First-principles data

When the RhAl₃ (11-20) surface [P6₃/mmc, No. 194] (t_film = 6.4 Å) is calculated with PBEsol (remark: doubtful), the work function is 4.54 eV.
We ran HSE03 on a neutral In interstitial (Inᵢ) in InCuFe₂Se₄ [I-42m, No. 121] (32-atom supercell) and found that its calculated occupied-unoccupied gap is 0.067 eV, its total spin moment ms of the cell is 1 μ_B and its max. atomic spin moment ms is 3.502 μ_B.
When the In₄PSb₃ (11-20) surface [R3m, No. 160] (t_film = 11.2 Å) is calculated with HSE06 (remark: doubtful: it includes the strain energy of another functional's geometry), the surface formation energy is 0.40 J/m2.
When the Sr₃MgIn (001) surface [Cmcm, No. 63] (t_film = 5.8 Å) is calculated with HISS, the calculated VBM–CBM gap is 0.00 eV.
When a vanadium dopant on a Ta site (next to 1 S and 5 Se) in TaWSSe₃ [Cm, No. 8] (1/4 substitution) is calculated with PBEsol+DMFT, the largest local d moment surviving at long times in the paramagnet is 1.198 μ_B and the highest instantaneous on-site magnetic moment of the d electrons is 2.104 μ_B.
We ran LDA on a free-standing 2D crystal of CdAt₂ [P-3m1, No. 164] (2 layers thick) and found that its E_vac − E_VBM is 6.07 eV.
We ran r2SCAN on a C dopant on a N site (C_N) in Ti₂ZnN MAX phase (1/8 substitution) and found that its DOS near EF (about ±0.4 eV) is 0.495 states/eV per atom.
We ran BEEF-vdW on IrNi6Cu [Fmmm] and found that its DOS near EF (about ±0.4 eV) is 1.434 states/eV per atom, its spin polarization near EF is -40.73 % and its max. atomic spin moment ms is 0.604 μ_B.